As$_{2}$C$_{2}$HfTi$_{3}$ (P3m1, no. 156), tantalum replacing titanium (TaTi) (site 1 of 3), 1 in every 12 substituted
functional: HSE06
average DOS within approximately ±0.4 eV of the Fermi level: 0.428 states/eV per atom

Al$_{2}$CuTi(11$\bar{2}$0) surface (R$\bar{3}$m, no. 166), 4.2 Å thick layer
functional: PBEsol
average DOS within approximately ±0.2 eV of the Fermi level: 0.903 states/eV per atom

AsCu$_{3}$S$_{2}$Se$_{2}$ (Fmm2, no. 42), phosphorus replacing arsenic (PAs), 1 in every 4 substituted
functional: PBEsol
average DOS within approximately ±0.4 eV of the Fermi level: 0.308 states/eV per atom

Ba$_{4}$PS$_{7}$Te$_{2}$ (Cm, no. 8), intermediate pair
functional: r2SCAN+rVV10
remark: doubtful: the reference from which the result counts may be unsound
defect–defect interaction energy (negative if attractive): -0.800 eV